{"compound": "Tl3La2MnS6", "space_group": "C2/m", "method": "r2SCAN+rVV10", "electrons per atom (filled shells, Mn 3d)": 5.2, "band centre from the valence band top (filled shells, Mn 3d) [eV]": -3.39, "electrons per atom (filled shells, S 3p)": 4.7, "band centre from the valence band top (filled shells, S 3p) [eV]": -2.49}
{"compound": "FeCo", "space_group": "Fd-3m", "method": "r²SCAN", "site moments (Fe) [μB]": 2.86, "site moments (Co) [μB]": 2.07, "experimental value": "Fe0.5Co0.5 (B2, Pm-3m): ordered moment 3 μB (for Fe, ordered alloy, approximate value, polarised neutron diffraction); FeCo (phase not stated): ordered moment 1.8 μB (for Co, same value across Fe-Co alloys, polarized neutron diffraction)"}